DFT results

| Crystal | Space group | System | Functional | Remark | Result |
|---|---|---|---|---|---|
| diamond cubic elemental silicon | - | Zn_Si-V_Si associate, spin magnetic moments of 1 and 2 μB in charge states -1 and -2, respectively, metastable in charge state -2 | r2SCAN + one-dimensional multiphonon theory with HSE06 coupling | it has rearranged away from the named sites; the spin is unsure; the carrier changes its orbital on the way; one charge would lose its carrier to a band; from an extrapolated curve; other routes probably dominate; such values missed their lab check badly, and real capture can be far faster | electron capture cross section by direct multiphonon emission at 300 K for the defect in charge state -1 2.8e-19 cm² |
| α-quartz silicon dioxide | P3_221 | As_Si, spin state with total moment 0 μB for defect charge +1 and 1 μB for defect charge 0 | r2SCAN + one-dimensional multiphonon theory with HSE06 coupling | one charge is never the lowest (negative U); such values missed their lab check badly, and real capture can be far faster | direct nonradiative multiphonon hole capture cross section at T = 300 K, initial charge state 0 1.5e-17 cm² |
| wurtzite gallium(III) nitride | - | Ni_i, spin state with total moment 2 μB for defect charge +2 and 1 μB for defect charge +1 | HSE06 + one-dimensional multiphonon theory | depends on where the coupling is taken; such values missed their lab check badly, and real capture can be far faster | direct nonradiative multiphonon hole capture cross section at T = 300 K, initial charge state +1 1.6e-16 cm²; direct nonradiative multiphonon hole capture cross section at T = 150 K, initial charge state +1 2.5e-17 cm²; direct nonradiative multiphonon hole capture cross section at T = 450 K, initial charge state +1 3.6e-16 cm²; nonradiative hole capture coefficient at 300 K, direct multiphonon emission, for a centre initially in charge state +1 1.6e-09 cm³/s; thermal activation energy of σ_p near 300 K, hole capture by the defect in charge state +1 0.06 eV |
| baddeleyite-type hafnium dioxide | - | P_Hf, spin magnetic moments of 0 and 1 μB in charge states +1 and 0, respectively, metastable in charge state +1 | r2SCAN + one-dimensional multiphonon theory with HSE06 coupling | one charge is never the lowest (negative U); the carrier changes its orbital on the way; one vibration describes it poorly; from an extrapolated curve; other routes probably dominate; such values missed their lab check badly, and real capture can be far faster | electron capture cross section by direct multiphonon emission at 300 K for the defect in charge state +1 3.1e-16 cm² |